DFT results

Experimentally, bulk In2S3 (β, I41/amd) has a smallest direct gap of 2.0 eV (300 K, optical). Calculations on a two-dimensional (2D) nanosheet of diindium trisulfide (In₂S₃) (Cmc2₁, No. 36) (N = 2 layers) with HSE06+D3 yield a computed smallest direct gap of 2.733 eV.